First-principles data

HfNbWMo3 intermetallic [#99] was studied in r2SCAN meta-GGA, where its magnetization M equals 0.0 μ_B/atom.
Within r2SCAN+rVV10, La6Si4I5 [#38] is found to have a magnetization M of 0.0 μ_B/atom.
Li2GaAlO4 [P21] was studied in r2SCAN+rVV10, where its magnetization M equals 0.0 μ_B/atom.
monoclinic ZnAs2 was studied in r2SCAN+rVV10, where its magnetization M equals 0.0 μ_B/atom.
Ca2MgPd2 intermetallic [#71] was studied in r2SCAN meta-GGA, where its magnetization M equals 0.0 μ_B/atom.
the molybdenum silicide Mo3Si4 [#139] was studied in DFT (PBEsol), where its magnetization M equals 0.0 μ_B/atom.
Within r2SCAN meta-GGA, LaPt2Sn2 [P4/nmm] is found to have a magnetization M of 0.0 μ_B/atom.
the lithium indium oxide Li3InO3 [#162] was studied in r2SCAN+rVV10, where its magnetization M equals 0.0 μ_B/atom.
Within r2SCAN meta-GGA, LiPd4H4 [I4/m] is found to have a magnetization M of 0.0 μ_B/atom.
Within r2SCAN+rVV10, the barium arsenide Ba2As [#139] is found to have a magnetization M of 0.0 μ_B/atom.
KIO3 [#33] was studied in r2SCAN meta-GGA, where its magnetization M equals 0.0 μ_B/atom.
Within DFT (PBEsol), RuPd2 intermetallic [#71] (remark: the magnetic order is undecided) is found to have a magnetization M of 0.0 μ_B/atom.
the cadmium indium antimonide CdIn3Sb4 [#215] was studied in r2SCAN+rVV10, where its magnetization M equals 0.0 μ_B/atom.
Li4Zn2(CN2)2C [I-4m2] was studied in r2SCAN meta-GGA, where its magnetization M equals 0.0 μ_B/atom.
Within r2SCAN+rVV10, the calcium rhenium silicide CaRe2Si2 [#139] is found to have a magnetization M of 0.0 μ_B/atom.
the rubidium scandium selenide RbScSe4 [#125] was studied in r2SCAN+rVV10, where its magnetization M equals 0.0 μ_B/atom.
Within r2SCAN meta-GGA, Cs2GeTeSe2 [#12] is found to have a magnetization M of 0.0 μ_B/atom.
Na3Mg(CO3)2Cl [Fd-3] was studied in r2SCAN meta-GGA, where its magnetization M equals 0.0 μ_B/atom.
Sr5Ni2Se3 [Cmmm] was studied in r2SCAN meta-GGA, where its magnetization M equals 0.0 μ_B/atom.
Within r2SCAN+rVV10, KVTeO6 [#62] is found to have a magnetization M of 0.0 μ_B/atom.
the magnesium vanadium iron silicide MgVFe4Si2 [#123] was studied in DFT (PBEsol), where its magnetization M equals 0.0 μ_B/atom.
Within r2SCAN+rVV10, SrSc2Te4 [P2/c] is found to have a magnetization M of 0.0 μ_B/atom.
HfTlPb intermetallic [#129] was studied in r2SCAN meta-GGA, where its magnetization M equals 0.0 μ_B/atom.
the beryllium zirconium telluride BeZrTe [#139] was studied in r2SCAN+rVV10, where its magnetization M equals 0.0 μ_B/atom.
Within r2SCAN+rVV10, KBeBr3 [Immm] is found to have a magnetization M of 0.0 μ_B/atom.
Within r2SCAN meta-GGA, rutile SnO2 is found to have a magnetization M of 0.0 μ_B/atom.
Within r2SCAN meta-GGA, Cu4Zn3Ga intermetallic [#229] is found to have a magnetization M of 0.0 μ_B/atom.
famatinite Cu3SbS4 [#121] was studied in HSE06 hybrid DFT, where its magnetization M equals 0.0 μ_B/atom.
Within HSE06 hybrid DFT, the indium sulfide In4S5 [#6] is found to have a magnetization M of 0.0 μ_B/atom.
Th6C [C2/m] was studied in r2SCAN meta-GGA, where its magnetization M equals 0.0 μ_B/atom.
the strontium bismuth oxide SrBi2O6 [#162] was studied in rev-vdW-DF2, where its magnetization M equals 0.0 μ_B/atom.
Within r2SCAN meta-GGA, the molybdenum boride MoB2 [#59] is found to have a magnetization M of 0.0 μ_B/atom.